Calculated properties

DFT (r2SCAN) run on CuZnSe2 (11-20) (R3m, rhombohedral), film 5.8 angstroms in thickness finished: density of states within about 0.2 eV of the Fermi level = 0.853 states/eV per atom
DFT (r2SCAN) run on L12 Pt3Mn (111), film 11.3 angstroms in thickness finished: density of states within about 0.2 eV of the Fermi level = 0.761 states/eV per atom, spin polarisation near the Fermi level = 14.74 %, largest spin moment on one atom = 4.248 μB
DFT (PBEsol) run on AuAg, (11-20)-oriented film, approx. thickness: 9 Å, orientation: {110} (parent cubic basis), substitution: Hg for outermost Ag finished: density of states within about 0.2 eV of the Fermi level = 0.316 states/eV per atom
DFT-LDA run on TiVGe2Si2 (100) (C2, monoclinic), film 6.3 angstroms in thickness finished: density of states within about 0.2 eV of the Fermi level = 0.707 states/eV per atom